Simulation summary

Compound	Space group	Functional	Remark	Enthalpy of formation [eV/atom]
In4SbTe3	I4/mmm	GGA-PBEsol	-	-0.23
Cd4LaLi	Pmma	r²SCAN	-	-0.28
YMnPdSi2	I-4m2	optB88-vdW	doubtful: it includes the strain energy of another functional's geometry	-0.67
Nb2SbO7F	Cmmm	SevenNet-0+D3(BJ) (machine-learned potential)	-	-2.25
BaTiAsPO8	P3	GGA-PBEsol	-	-2.48
Pd2Au2Al	I4/mmm	mBEEF	doubtful: it includes the strain energy of another functional's geometry	-0.58
TiZnGa	P-6m2	TM	doubtful: it includes the strain energy of another functional's geometry	-0.41
MnFeCo3PtNi2	P2/m	GGA-PBEsol	doubtful: it relaxed to a cell whose proportions differ from the given one's by over 8%	-0.04
ordered Ga2P0.5Sb0.5Bi	P-42m	LDA	-	-0.04
Hg2GePbP4	I-4	GGA-PBEsol	-	0.09
Sn2PtS4Se2	Cm	r2SCAN+D3(BJ)	-	-0.53
TiPt2Cu	P4/mmm	GGA-PBEsol	-	-0.70
CaMgAgAu4	I-4m2	PET-OMAD-S (machine-learned potential)	-	-0.50
Cu6InO8	Fm-3m	rMS-RPBEl	doubtful: it includes the strain energy of another functional's geometry	-0.58
HfCoGe	Pnma	LDA	doubtful: it includes the strain energy of another functional's geometry	-0.77
MnRu2RhGa2	C2/m	SevenNet-l3i5 (machine-learned potential)	not the ground state	-0.33
Ca2ZnNAs	P21/m	GGA-PBEsol	-	-0.93
ordered Cs2Cd0.5Hg0.5Te2	I222	MACE-MPA-0+D3(BJ) (machine-learned potential)	-	-0.83
Sc3Sb2S	P-3m1	PET-OMAD-S (machine-learned potential)	-	-1.31
ordered Mg0.5Cd0.5S0.75Te0.25	P3m1	vdW-DF2	doubtful: it includes the strain energy of another functional's geometry	-1.07
Ga5N3SeS2	Pmm2	optB88-vdW	doubtful: it includes the strain energy of another functional's geometry	-0.65
Co3SiGe2	P-3m1	PET-OMat-S (machine-learned potential)	-	-0.13
W2Co3Pt4	C2/m	GGA-PBEsol	-	-0.20
SrAg2Al2	I4/mmm	LDA	doubtful: it includes the strain energy of another functional's geometry	-0.28